the reaction Mo(CO)6* → Mo(CO)5* + CO* on Mo(110) precovered with 9.1 CO per nm², 1.75 nm² cell; harmonic transition-state theory on rev-vdW-DF2 (remark: this method missed its lab check on clean surfaces' barriers; any barrier to entering the layer is left out; may be too fast, as any rise to the separated fragments isn't counted); log10 of the reaction probability per collision from the gas (300 °C, if the layer doesn't block it) 0.0
Ta2AlC in P63/mmc, K migration by the vacancy mechanism, on Al's site, paired with a vacancy of Al; optB86b-vdW on r2SCAN geometries (remark: the same calculation in r2SCAN missed its lab check; diffusion in real samples may be far faster); activation energy of diffusion with equilibrium vacancies (against bulk Al) 3.43 eV
C in Fd-3m, Be on C's site next to a vacancy of C, net spin 1 μB at charge +1 and 0 μB at charge 0; HISS (remark: this method missed its lab check); transition level above valence band (+1/0) 0.20 eV; transition level below conduction band (+1/0) 5.82 eV
the reaction SiH2I2* → SiH2I* + I* on Si-terminated IrSi(011) (axes b < a < c) precovered with 8.9 Cl per nm², 1.57 nm² cell; RPBE//rev-vdW-DF2 (remark: not checked against measurements; it may split as it lands); reaction energy (each species adsorbed separately) 0.62 eV
Rh(acac)3 adsorbed on Rh(211) precovered with 0.6 CH3 per nm², 1.78 nm² cell, acac: acetylacetonate; rev-vdW-DF2; shortest bond from adsorbate C to surface Rh 2.15 Å; shortest bond from adsorbate O to surface Rh 2.08 Å; longest C-C bond length within the adsorbate 1.51 Å; longest Rh-O bond length within the adsorbate 2.03 Å; longest C-O bond length within the adsorbate 1.38 Å
amorphous Si2N2O with 1.7 NH2, 3.4 OH and 3.4 NH per nm², etch step (*NH)(*O)SiF2 + HF(g) → (*NH)SiF3 + *OH (HF breaking the Si-O back bond, with a neighbouring group of the surface as the proton's relay; once the site has reacted with 1 HF), at the Si that starts bonded to F at 1.58, F at 1.60, O at 1.62 and N at 1.68 Å, whose 1.62 Å bond breaks, 1.18 nm² cell; transition-state theory on r2SCAN+rVV10 (remark: this method missed its lab check on barriers; a higher saddle may lie on the way; its edge-sharing tetrahedra may be unusually reactive; one patch of a glass that a learned potential made; one site of one small amorphous model; the surface is metastable, as it has a lower form); log10 of the rate of crossing the barrier in s⁻¹ (from the gas at 1 Torr, per free site, 250 °C) 1.1; log10 of the rate of crossing the barrier in s⁻¹ (from the gas at 1 Torr, per free site, 600 °C) 1.4; log10 of the rate constant of crossing the barrier in s⁻¹ (from the adsorbed state, 25 °C) -6.1; log10 of the rate constant of crossing the barrier in s⁻¹ (from the adsorbed state, 250 °C) 1.7; log10 of the rate constant of crossing the barrier in s⁻¹ (from the adsorbed state, 600 °C) 5.8
baddeleyite-type hafnium oxide, Sr–C defect pair (SrHf–CO), charge -1, spin 1/2, on the O site with 3 Hf at a mean 2.08 Å, about C1 symmetry, nucleus: Hf with 7 O at 2.04 to 2.23 Å, 3.11 Å from the atom with the most spin; PBEsol on HSE06 geometries (remark: the isotropic part lacks core polarization); isotropic ¹⁷⁷Hf hyperfine coupling a 26.6 MHz; axial ¹⁷⁷Hf hyperfine coupling b (A∥ = a + 2b) 1.95 MHz
wurtzite GaN in P63mc, Al on Ga's site next to interstitial F, charge 0, spin 1/2, about Cs symmetry, nucleus: F with 1 Al at 1.72 Å, part of the defect, 2.1 Å from the atom with the most spin; HSE (remark: this charge is never the stable one; in a test radical the isotropic part was over 25% off the all-electron value); isotropic ¹⁹F hyperfine coupling a 418 MHz; axial ¹⁹F hyperfine coupling b (A∥ = a + 2b) 153 MHz
the product complex of the gas-phase protolysis Nb((CH3)3CN)(N(CH3)2)3 + CH3OH → Nb((CH3)3CN)(N(CH3)2)2(CH3O) + HN(CH3)2, singlet; r2SCAN-D4//ωB97X-D3(BJ) (remark: not checked against measurements); enthalpy at 298 K relative to the separated reactants -106.0 kJ/mol
gaseous MoMe(CO), name: carbonyl(methyl)molybdenum; binary-encounter-Bethe (BEB) theory on G0W0 levels//ωB97X-D3(BJ) (remark: not checked against measurements); electron-impact ionization rate coefficient (Maxwellian electrons, kT = 2 eV) 9.3e-16 m³/s; electron-impact ionization rate coefficient (Maxwellian electrons, kT = 3 eV) 5.4e-15 m³/s; electron-impact ionization rate coefficient (Maxwellian electrons, kT = 5 eV) 2.7e-14 m³/s; electron-impact ionization rate coefficient (Maxwellian electrons, kT = 10 eV) 1.1e-13 m³/s
amorphous ternary oxide containing gallium and zinc in a mole ratio of 1 to 2, O atom (bonded to 1 Ga and 3 Zn at 1.84 to 2.13 Å), defect-free quenched configuration #6; LAK on r2SCAN geometries (remark: such values missed their lab check; a learned potential made the glass; the sign means little, as η is near 1); quadrupole coupling C_Q of ¹⁷O 2.06 MHz
indium gallium zinc oxide in R3m, No. 160, Pb dopant on a Zn site (PbZn), ordered approximant, net defect charge +2 e; r²SCAN; distance from Pb to O (the 4 nearest O) 2.08 Å; stretching force constant between Pb and O (the 4 nearest O) 12.2 eV/Å²; distance from Pb to O (the 5th nearest O) 2.37 Å; stretching force constant between Pb and O (the 5th nearest O) 1.6 eV/Å²
ditantalum nitride in P-31m, No. 162, P interstitial migration, in its equilibrium configuration P kicks out a host N atom and occupies its site; r²SCAN (remark: not checked against measurements; the lowest interstitial has a host atom off its site, which may take a high barrier to reach; in the undisturbed crystal it would dissolve less, bind to vacancies more strongly and perhaps move faster; reaching this path from the most stable site may cost more); migration barrier for diffusion within the (001) plane (without zero-point energy) 2.63 eV; migration barrier for diffusion within the (001) plane (with zero-point energy) 2.60 eV
Al(100) slab, initially bare, with I surface coverage of 0.8 atoms per square nanometre, removal of one surface atom as Al(g), 1.27 nm² surface cell; r2SCAN+rVV10 (remark: not checked against measurements; an upper bound); removal energy (at the easiest site found, with any ligands taken from the surface) 3.89 eV
zinc blende SiGe, Pd dopant on a Si site (PdSi), an ordered alloy, charge -1, spin 1/2, about C1 symmetry, nucleus: Ge with 4 Si at 2.40 Å, 5.96 Å from the atom with the most spin; r2SCAN on HSE06 geometries (remark: not the lowest state that a search found; the ground state is unsure; sensitive to the k-mesh; the isotropic part lacks core polarization); isotropic ⁷³Ge hyperfine coupling a -16.9 MHz; axial ⁷³Ge hyperfine coupling b (A∥ = a + 2b) -1.53 MHz
hydroxylated α-Al2O3(0001) surface bearing 15.3 bridging OH per nm², reaction O-H* + Al(acac)3 → O-Al(acac)2* + Hacac (first ligand exchange), 1.37 nm² supercell; rev-vdW-DF2//r2SCAN+rVV10 (remark: not checked against measurements; a bond of the adsorbed molecule has already changed; includes a rearrangement of the surface); adsorption energy before reaction (negative if bound) -1.33 eV
CuAl2 in I4/mcm, randomly placed Nb atoms on Al sites, 11.9 per 100 lattice sites, or 18% of the Al sites; GGA-PBEsol; density of states at the Fermi level 0.42 states/(eV atom)
diamond cubic silicon, Cu–Ge defect pair (Cu_i–Ge_Si), charge 0, spin 1/2, about C2v symmetry, nucleus: Si with 3 Si at 2.35 to 2.38 Å, 1 Ge at 2.44 Å and 1 Cu at 2.45 Å, 2.45 Å from the atom with the most spin, mean of 2 alike; DD-PBE0 on HSE06 geometries (remark: probably depends on the cell's size); net spin on the atom (in its Voronoi cell) 0.016 electrons
anatase TiO2 in I41/amd, Bi on Ti's site, charge 0, spin 1/2, about D2d symmetry, nucleus: Bi with 6 O at 2.11 to 2.18 Å, part of the defect and with the most spin; DD-PBE0 on HSE06 geometries (remark: this charge is never the stable one); net spin on the atom (in its Voronoi cell) 0.212 electrons
aqueous SiCl2(OH)-Cl + H2O reaction (Si–Cl cleavage assisted by HF), microsolvated by 3 extra waters, 1 mol/L etchant, associative route; ωB97M-V/C-PCM//B3LYP-D4 (remark: this method missed its lab check); Gibbs energy of the reactant complex relative to the separated reactants (25 °C) 18.8 kJ/mol
bare AlN(10-10) surface, surface Al atom (bonded to 3 N, and to F of the adsorbate; 0.1 Å above the adsorbate-free surface's top heavy atom; one of 3 alike) beside reacted hexafluorobutadiene (split into 3 × F (on Al) and C4F3 (on Al and N)), adsorbed at an areal density of 1.08/nm²; HSE06 ΔSCF on r2SCAN+rVV10 geometries (remark: its lab check passed, but had no case like this; other products may be lower); core-level Al 2p3/2 binding-energy shift (relative to the substrate's own line) 0.56 eV
gaseous Ti(CH2tBu)Cl3⁻, doublet, anion of: trichloro(neopentyl)titanium; ωB97X-D3(BJ); lowest Hirshfeld spin population on one Cl atom 0.02; highest Hirshfeld spin population on one Cl atom 0.03
cobalt in Fm-3m, No. 225, atomic H_ads on the (111) face, fcc-hollow adsorption of H midway between close-packed steps (type B, triangular microfacet), 3-fold coordinated by terrace Co, H–H spacing 7.3 Å in the step direction, unreconstructed vicinal (332) with 11.3 Å terraces; r2SCAN+rVV10 on rescaled PBEsol geometries; magnetic moment of H 0.0 μB
gas-phase dissociative electron attachment e⁻ + Pd(NH2)(acac) → Pd(acac) + NH2⁻, acac: acetylacetonato; B2GP-PLYP-D3(BJ)//ωB97X-D3(BJ) (remark: not checked against measurements); thermochemical threshold energy at 0 K 1.56 eV
SiH2I2(ad) → SiH2I(ad) + I(ad) on NiSi(111) (Ni/Si-terminated) with dmap precoverage 1.9 nm⁻², 1.54 nm² cell, dmap: 1-dimethylamino-2-propoxide; rev-vdW-DF2 (remark: this method missed its lab check on clean surfaces' barriers; the layer has a lower arrangement that the search missed); activation barrier from the adsorbed reactant 0.20 eV; reverse activation barrier from the separately adsorbed products 1.65 eV; energy of the transition state relative to the gas-phase reactant -0.67 eV
beta-gallium oxide, vacancy–Li defect pair (VO–LiGa), charge +2, spin 1, on the Ga site with 4 O at a mean 1.84 Å and the O site with 3 Ga at a mean 1.91 Å, about Cs symmetry, nucleus: Ga with 6 O at 1.92 to 2.06 Å, 2.02 Å from the atom with the most spin, mean of 2 alike; DD-PBE0 on HSE06 geometries (remark: the sign means little, as η is near 1); quadrupole coupling eQVzz/h of ⁶⁹Ga 11.3 MHz
gaseous Ti(NMe2)(OH)3, name: (dimethylamido)trihydroxotitanium; G0W0@ωB97X-D3(BJ)//ωB97X-D3(BJ) (remark: not checked against measurements); binding energy of occupied level 7 (counted from the highest, with levels of like energy grouped) 12.3 eV; binding energy of occupied level 8 (counted from the highest, with levels of like energy grouped) 13.2 eV; binding energy of occupied level 9 (counted from the highest, with levels of like energy grouped) 13.9 eV; binding energy of occupied level 10 (counted from the highest, with levels of like energy grouped) 15.2 eV; binding energy of occupied level 11 (counted from the highest, with levels of like energy grouped) 15.5 eV; binding energy of occupied level 12 (counted from the highest, with levels of like energy grouped) 15.7 eV
Ge replacing Al in the Mo(110) / a-Al2O3 / Mo(110) stack with 6.2 O atoms per nm² in excess, 2.4 Å from the electrode's outermost atomic layer at interface 1, bonded to 5 O, 8.9×10¹³ cm⁻²; GGA-PBEsol (remark: one site in one model; includes a wider rearrangement of the stack; only its sign was checked against measurements); shift of the electron barrier (positive if the effective work function rises) -0.08 eV
amorphous ternary oxide containing gallium and zinc in a mole ratio of 2 to 1, O atom (bonded to 2 Ga and 1 Zn; 3.94 Å from the defect) at interstitial H (charge -1; as a hydroxyl; nearest metals Zn at 2.3 Å, Ga at 2.4 Å, Ga at 2.5 Å, Zn at 2.6 Å and Ga at 3.3 Å); HSE06 on r2SCAN geometries (remark: such values missed their lab check; a learned potential made the glass; it may ionize in a larger cell; metals trap two of the electrons); quadrupole coupling C_Q of ¹⁷O 6.63 MHz
vanadium nitride in P-6m2, No. 187, Ga diffusing by the vacancy mechanism, on the N sublattice, in a pair with one N vacancy; PBEsol on r2SCAN geometries (remark: not checked against measurements; a structure wasn't relaxed in its final electronic state); solute-vacancy binding energy (positive if they attract) 0.45 eV
O/Ru(0001) at θ = 1/4 ML, hcp hollow sites, (2×2), band of the up-and-down vibration of H bonded to three Ru (one mode per cell) at the reacting site after the step Pt(MeCp)Me3 → C9H15Pt* + H* (Pt(MeCp)Me3 dissociates at a C-H bond of the ring's methyl), cell area 1.0 nm²; rev-vdW-DF2 (remark: not checked against measurements; the product may have lower forms); infrared intensity (per cell, field normal to the surface) 0.1 km/mol
reaction Al(N(CH3)2)(acac)* → Al(acac)* + N(CH3)2* on Al-terminated NiAl(100), acac: acetylacetonate; harmonic transition-state theory on r2SCAN+rVV10//rev-vdW-DF2 (remark: the same calculation in rev-vdW-DF2 missed its lab check on barriers); log10 of the forward rate constant in s⁻¹ (200 °C) 1.3; log10 of the forward rate constant in s⁻¹ (300 °C) 3.3; log10 of the forward rate constant in s⁻¹ (400 °C) 4.7; log10 of the backward rate constant in s⁻¹ (300 °C, per site at unit coverages) 7.1